Calculated properties

r²SCAN+rVV10 gives a self-trapped hole in CuAlBr4 (space group P-42c) a self-trapping energy E_ST of 0.04 eV. r2SCAN meta-GGA gives a neutral vacancy on the carbon sublattice (V_C) in β-SiC (μ_C at the C-rich limit) an E_f of 4.9 eV. r²SCAN+rVV10 with HSE06 band edges predicts that S vacancy in BiCuS2 (space group Pnma) (site 4c at 0.38 0.25 0.68, in the growth that favours it most) (remark: further charges may be stable) has a defect formation energy at mid-gap of 1.48 eV. r2SCAN meta-GGA gives the (001) surface of ZrCrP (space group Pnma) (top layer Zr, then P) a work function φ of 3.4 eV. r2SCAN meta-GGA gives the (10-1) surface of Mg6Se5S (space group C2/m) (ending in Mg6Se5S over Mg6Se5S) an empty surface state depth below E_C of 0.12 eV and a mean tensile surface stress (τ_11 + τ_22)/2 of 1.5 N/m. r2SCAN meta-GGA gives the (0001) surface of DyAu3Al7 (space group R-3c) (top layer half a layer of Dy, then 3 Al) a specific surface energy of 1.6 J/m2. r²SCAN with HSE06 band edges gives hafnium incorporated on the yttrium sublattice (Hf_Y) in cubic KY3F10 a ZPL position for hole capture by a center of charge 0 of 7.76 eV, a lattice relaxation energy for hole capture by the 0 charge state of 1.73 eV, an average phonon energy for hole capture in charge state 0 of 45 meV, a lower bound to the Huang-Rhys S factor for hole capture at a centre in charge state 0 of 39.0, a crossing-point barrier for nonradiative multiphonon hole capture by the center in charge state 0 of 5.23 eV and a free-to-bound emission peak (radiative hole capture, initial q = 0) of 6.02 eV. r2SCAN meta-GGA predicts that the (0001) surface of Y2Mg17 (space group R-3m) (top layer 3 Mg, then 3 Mg and 3 Mg) has a work function φ of 3.8 eV.